Computed values

amorphous HfO2 with 6.7 OH per nm², H2O adsorbed on a full inhibitor layer of CF3COOH (bound by CF3COOH + OH* → C2O2F3* + H2O; 4.2 per nm²), 1.19 nm² cell | transition-state theory on r²SCAN+rVV10 (remark: this method missed its lab check on layers' densities and losses; one patch of a glass that a learned potential made) | Arrhenius activation energy of molecular desorption (250 °C) 1.16 eV | log10 of the prefactor of molecular desorption in s⁻¹ (250 °C) 16.6 | log10 of the rate constant of molecular desorption in s⁻¹ (150 °C) 2.8 | log10 of the rate constant of molecular desorption in s⁻¹ (250 °C) 5.4 | log10 of the rate constant of molecular desorption in s⁻¹ (350 °C) 7.2 | log10 of the rate constant of molecular desorption in s⁻¹ (450 °C) 8.5